Calculated properties

r2SCAN predicts that HoBi(AsO₄)₂ [No. 119] has a shortest As–O bond length of 1.69 angstrom, a shortest Ho–O bond length of 2.32 angstrom and a shortest Bi–O bond length of 2.36 angstrom.
r2SCAN predicts that MgPt5Te [P4/mmm] has a reflectivity for light of wavelength 450 nm of 61 %, a reflectivity for light of wavelength 550 nm of 70 %, a reflectivity for light of wavelength 633 nm of 69 % and a reflectivity for light of wavelength 650 nm of 70 %.
r2SCAN gives CsVO₂(SeO₃) [No. 4] a ΔHf of -1.90 eV per atom.
HSE06 predicts that KTlPb2Cl8 [P2/m] has a calculated minimum direct band gap of 2.46 eV, a calculated band gap with SOC of 2.26 eV and a calculated smallest direct gap including spin–orbit coupling (SOC) of 2.40 eV.
r2SCAN gives Zr₂TaCu₆ [No. 191] a Fermi-level density of states of 0.43 per eV per atom.
r²SCAN+rVV10 predicts that BaEuCu2Sb2 [P-3m1] has a plasma frequency of 1.17 eV, a vF,rms of 2.93 ×10⁵ m/s, a ρ·λ of 112 ×10⁻¹⁶ Ω m², a lowest plasma frequency ωp of 0.55 eV, a largest intraband plasma frequency of 1.38 eV and a ρ × λ (best axis) of 82.5 ×10⁻¹⁶ Ω m².
r²SCAN+rVV10 gives Sc₅SbTe₅ [No. 12] a modulus of rigidity of 37.9 GPa, an E-modulus of 93.4 GPa, a Poisson's ratio σ of 0.23, a theoretical density of 5.50 g cm⁻³, a B of 57.8 GPa and a universal anisotropy index (5G_V/GR + KV/KR − 6) of 0.81.
r²SCAN + spin-orbit coupling gives Li₃BiI₆ [No. 5] a r2SCAN gap with SOC of 2.03 eV.
r2SCAN predicts that MgPt₆Al₅ [No. 12] has an average partial charge on magnesium by Bader partitioning of 1.64 e, an average partial charge on platinum by Bader partitioning of -2.03 e and an average partial charge on aluminum by Bader partitioning of 2.11 e.
r2SCAN predicts that Ti₃CSe [No. 63] has a reflectivity for light of wavelength 450 nm of 44 %, a reflectivity for light of wavelength 550 nm of 50 %, a reflectivity for light of wavelength 633 nm of 55 % and a reflectivity for light of wavelength 650 nm of 55 %.
r²SCAN+rVV10 gives La₄Sb₂AsS [No. 10] an avg. Im ε_inter for λ from 800 to 2500 nm of 1.8.
r2SCAN gives Nb₂V₄Ga₃N₃ [No. 15] a total magnetic moment per atom of 0.00 μB per atom.
r²SCAN+rVV10 predicts that FrPbI₂Br [No. 123] has a hull distance of 37 meV per atom, a theoretical density of 5.45 g cm⁻³ and a formation energy E_f calculated with spin–orbit coupling (SOC) of -1.176 eV per atom.
r²SCAN+rVV10 gives KS₃ [No. 14] a hole mass along an axis tilted 12° from [101̄] of 1.1 m₀, a hole eff. mass (b direction) of 4.1 m₀ and a hole mass along an axis tilted 22° from [101] of 4.2 m₀.
r2SCAN predicts that Y₃Mg₃Zn₂Ga [No. 189] has a volume-normalised absorption cross-section of a small spherical particle in water over 400–700 nm of 20 μm²/μm³ and a volume-normalised absorption cross-section of a small spherical particle in water over 700–1350 nm of 4.8 μm²/μm³.
r2SCAN gives HfNb2Au6 [R-3m] a Hf 5d PDOS per atom integrated over occupied states of 3.1, an occupied Hf 5d band centre relative to EF of -2.88 eV, a Nb 4d PDOS per atom integrated over occupied states of 4.4, an occupied Nb 4d band centre relative to EF of -2.47 eV, an Au 5d PDOS per atom integrated over occupied states of 9.6 and an occupied Au 5d band centre relative to EF of -5.25 eV.